Computed values

When ScIn2S4 [Imma] is calculated with r2SCAN, the G is 17 GPa and the modulus of elasticity in tension is 47 GPa.
We ran PBEsol on Sr7LaGe2V6O24 [R-3m] and found that its G is 115 GPa and its modulus of elasticity in tension is 287 GPa.
We ran r2SCAN on Ti4ON3 [Pm-3m] and found that its G is 177 GPa and its modulus of elasticity in tension is 440 GPa.
We ran r2SCAN+rVV10 on Na3MgTaO5 [P-1] and found that its G is 73 GPa and its modulus of elasticity in tension is 179 GPa.
We ran r2SCAN on Ti2W5Fe6 [R-3m] and found that its G is 100 GPa and its modulus of elasticity in tension is 258 GPa.
We ran r2SCAN on RbLiCl2 [P3121] and found that its G is 7 GPa and its modulus of elasticity in tension is 18 GPa.
When Nb3Mn2FeC [Fd-3m] is calculated with r2SCAN, the G is 116 GPa and the modulus of elasticity in tension is 285 GPa.
We ran r2SCAN on Sc4MoB4O3 [P-3m1] and found that its G is 148 GPa and its modulus of elasticity in tension is 360 GPa.
When CsLiMg3Co8Si16O40F8 [C2/m] is calculated with r2SCAN+U+rVV10, the G is 29 GPa and the modulus of elasticity in tension is 74 GPa.
When TiWC2 [P6_3/mmc] is calculated with r2SCAN, the G is 247.4 GPa and the modulus of elasticity in tension is 594 GPa.
We ran r2SCAN+rVV10 on BaSc2(SeO3)4 [P-1] and found that its G is 24 GPa and its modulus of elasticity in tension is 62 GPa.
When Mn2NbAl [Fm-3m] is calculated with r2SCAN, the G is 64 GPa and the modulus of elasticity in tension is 158 GPa.
When FePdSb6 [Pn-3] is calculated with r2SCAN+rVV10, the G is 59 GPa and the modulus of elasticity in tension is 147 GPa.
When Fe3Rh4 [R-3] is calculated with r2SCAN, the G is 67 GPa and the modulus of elasticity in tension is 183 GPa.
We ran r2SCAN+rVV10 on Tl2Hg2Cd4Te7 [Cm] and found that its G is 12 GPa and its modulus of elasticity in tension is 32 GPa.
We ran r2SCAN on TlOsO3 [R-3] and found that its G is 19 GPa and its modulus of elasticity in tension is 47 GPa.